{"compound": "gaseous Y(NH2)(NMe2)2", "system": "name: amidobis(dimethylamido)yttrium", "method": "ωB97X-D3(BJ)", "shortest Y–N bond length (central atom to ligand) [Å]": 2.149, "maximum centre-to-ligand Y–N distance [Å]": 2.168, "narrowest N–Y–N angle [deg]": 119, "maximum bond angle θ(N-Y-N) [deg]": 122}